First-principles data

Compound & Space group & System & Theory & Remark & Result & measured \\
\hline
Al4Ta2C5 & C2/m & neutral C vacancy (next to 4 Al), 33-atom cell, from the pure elements & MACE-MPA-0 (machine-learned potential) & - & E$_{form}$ 0.91 eV & - \\
LuFeNO(110) slab & P4/mmm, tetragonal & 4.6 Å film & TM & - & electron work function 2.89 eV & - \\
SrCa$_{2}$N$_{2}$ & P-3m1, trigonal & - & r²SCAN & - & lattice constant a 3.973 Å; unit-cell parameter c 6.747 Å & - \\
Mg2VO4 & Fd-3m & - & LDA & - & N(E) within ~0.4 eV of E$_{F}$ 0.363 states/eV per atom; spin polarisation near the Fermi level 99.56 %; maximum site-projected spin moment 1.037 μ_B & - \\
SrO$_{2}$ (strontium peroxide) & Cmcm, orthorhombic & - & B3PW91 & - & calculated maximum gap around the Fermi energy 4.816 eV; calculated E$_{gap}$ (HOMO-LUMO) 4.816 eV & - \\
Sc4Au2CuGa & R-3m & - & r²SCAN & - & volume per atom 18.7 Å³ per atom & - \\
Bi$_{2}$Sb$_{4}$SeTe$_{8}$ & Cm, monoclinic & sheet, 2 layers & rev-vdW-DF2 & doubtful & EA 4.59 eV & - \\
PrTlTe$_{2}$(11-20) slab & R-3m, rhombohedral & 4.5 Å film & r²SCAN & - & ionisation energy 5.13 eV & - \\
HfZr$_{2}$B$_{6}$ & P-31m, trigonal & neutral vacancy on the zirconium sublattice, 27-atom cell & HSE06 & - & N(E) within ~0.4 eV of E$_{F}$ 0.150 states/eV per atom & - \\
Ti$_{3}$FeRh$_{2}$(110) slab & P4/mmm, tetragonal & 4.1 Å film & rMS-RPBEl & - & electron work function 4.08 eV & - \\
LaTe$_{2}$S & Cmcm, orthorhombic & sheet, 1 layer & r2SCAN+D4 & doubtful: it includes the strain energy of another functional's geometry & E$_{form}$ -1.47 eV atom⁻¹ & - \\
Co$_{3}$PdNi$_{6}$ & P2$_{1}$/m, monoclinic & - & HSE06 & - & net magnetization 1.10 μ_B/atom & - \\
NiAuIn$_{2}$(11-20) slab & P-3m1, trigonal & 6.2 Å film & HSE06 & doubtful: it includes the strain energy of another functional's geometry & specific surface energy 0.90 J/m² & - \\
Ca$_{2}$LaBiO$_{6}$ & R-3, rhombohedral & oxygen-site sulfur, 16.7% S & r²SCAN & - & calculated E$_{gap}$ (HOMO-LUMO) 1.701 eV & - \\
Ti$_{2}$ZnO(001) slab & Cmcm, orthorhombic & 8.2 Å film & HSE06 & doubtful: it includes the strain energy of another functional's geometry & specific surface energy 1.36 J/m² & - \\
cubic potassium cesium antimonide(110) slab & - & 6.0 Å film & LAK & - & calculated minimum direct energy gap 0.303 eV & CsK2Sb (cubic, AlCu2Mn type, Fm-3m): band gap 1.0 eV (p-type) \\
ZrMo$_{2}$O$_{8}$ (zirconium molybdate) & P-3m1, trigonal & - & LDA & doubtful: it includes the strain energy of another functional's geometry & E$_{form}$ -2.60 eV atom⁻¹ & - \\
La$_{3}$Ir$_{3}$Ga$_{2}$ & P2$_{1}$/m, monoclinic & neutral vacancy on the iridium sublattice (8-fold site), 32-atom cell & vdW-DF-C09 & - & N(E) within ~0.4 eV of E$_{F}$ 0.694 states/eV per atom & - \\
orthorhombic nickel monosilicide & Pnma, orthorhombic & - & PET-OMat-S (machine-learned potential) & - & E$_{form}$ -0.48 eV atom⁻¹ & formation enthalpy -89.9 kJ/mol (298 K) \\
Zr$_{5}$NbC$_{6}$(010) slab & C2/m, monoclinic & 14.7 Å film & r2SCAN+SOC & - & electron work function 3.01 eV & - \\
Mo$_{2}$Pd$_{3}$ & - & (001) film, about 10 Å thick ({100} on the underlying cubic axes), with Pt for the outermost Pd & PBEsol & - & nearest-neighbor distance averaged over all atoms 2.677 Å; z$_{max}$ − z$_{min}$ of the atomic positions 7.783 Å; distance from a substituent to the closest unsubstituted atom of the slab 2.667 Å & - \\
Pd3Au4 & Immm & - & MACE-MPA-0 (machine-learned potential) & - & bulk modulus B 142 GPa & - \\
beta-yttrium pyrosilicate & C2/m, monoclinic & yttrium-site strontium, 1 in 6 & rSCAN & - & net spin magnetization integrated over the cell 1 μ_B; maximum site-projected spin moment 0.231 μ_B & - \\
MgB$_{2}$F$_{8}$ & C2/m, monoclinic & sheet, 1 layer & HSE06+D3 & - & ionisation energy 12.47 eV & - \\